Simulation summary

We ran DFT-LDA on a neutral As vacancy in In4Sb3As (P-43m) (32-atom cell, from the pure elements) (remark: doubtful: it includes the strain energy of another functional's geometry) and found that its ΔE$_f$ is 2.85 eV.
When a neutral Ga-on-Se antisite (site 2 of 3) in Ga4TeSe3 (P3m1) (32-atom cell, from the pure elements) is calculated with PBE+D3(BJ), the ΔE$_f$ is 2.67 eV.
We ran DFT-LDA on a neutral S$_{P}$ center in hexagonal Nb$_4$C$_2$PS (P$\bar{6}$m2) (+2.4% biaxial (0001) strain, 32-atom supercell, elemental reference states) (remark: doubtful: it includes the strain energy of another functional's geometry) and found that its ΔE$_f$ is -0.61 eV.
When a neutral P$_{As}$ center in orthorhombic ordered TaAs$_{0.5}$P$_{0.5}$ (Imm2) (36 atoms per supercell, pure elements as reference) is calculated with SCAN (remark: doubtful: it includes the strain energy of another functional's geometry), the ΔE$_f$ is -0.73 eV.